Simulation summary

gaseous Hf(N(CH3)2)4 (10 Pa in 100 Pa of N2) was studied in unimolecular rate theory on ωB97M(2)//PBE0-D3(BJ) (remark: the same calculation in ωB97M-V missed its lab check on main-group rates), where its log10(k$_{tot}$/s⁻¹) for one-step unimolecular decomposition at 400 °C equals -0.6.